Computed values

rhombohedral silver yttrium telluride AgYTe2 (space group R3m, #160) was studied in vdW-DF2, where its calculated band gap equals 0.58 eV.